First-principles data

O1 S2 Sr1 (Aea2) by MS1 (remark: doubtful: the cell and its end members may not have kept one structure) -> mixing energy relative to SrS₃ and SrO₃ in the Aea2 structure 51.80 meV atom⁻¹